Simulation summary

tetragonal Ga$_{3}$As$_{2}$Sb (space group P$\bar{4}$m2), $\mathrm{V_{Ga}}^{0}$ center (site 2 of 3), 24-atom cell, from the pure elements by OFR2 (remark: doubtful: it includes the strain energy of another functional's geometry) => defect formation energy 2.66 eV
tetragonal Ba$_{2}$MnPt$_{3}$Sn$_{4}$ (space group P$\bar{4}$m2), $\mathrm{V_{Sn}}^{0}$ center (site 2 of 3), 30-atom cell, from the pure elements by DFT (PBEsol) => defect formation energy 2.24 eV
orthorhombic HfTiSe$_{4}$ (space group Imma), $\mathrm{Ti_{Hf}}^{0}$ center, 24-atom cell, from the pure elements by SevenNet-l3i5 (machine-learned potential) => defect formation energy 0.66 eV
monoclinic Zn$_{2}$SSe (space group Pm), $\mathrm{V_{Zn}}^{0}$ center (site 2 of 6), 24-atom cell, from the pure elements by DFT (PBEsol) => defect formation energy 3.59 eV
tetragonal InGaAs$_{2}$ (space group I$\bar{4}$2m), $\mathrm{V_{As}}^{0}$ center (next to 1 Ga and 3 In), 32-atom cell, from the pure elements by PET-MAD-S 1.6 (machine-learned potential) => defect formation energy 2.37 eV
rhombohedral InSb$_{3}$SeTe$_{5}$ (space group R3m), $\mathrm{Se_{Sb}}^{0}$ center (site 3 of 3), 40-atom cell, from the pure elements by PET-OMAD-S (machine-learned potential) (remark: doubtful: it includes the strain energy of another functional's geometry) => defect formation energy 1.03 eV
cubic Y$_{6}$Al$_{2}$N (space group Fm$\bar{3}$m), $\mathrm{V_{Al}}^{0}$ center, 36-atom cell, from the pure elements by DFT-LDA (remark: doubtful: it includes the strain energy of another functional's geometry) => defect formation energy 3.36 eV
trigonal Hf$_{2}$Zr$_{2}$TaS$_{10}$ (space group P$\bar{3}$m1), $\mathrm{H_{i}}^{0}$ center, 45-atom cell, from the pure elements by r²SCAN+D3(BJ) => defect formation energy 0.96 eV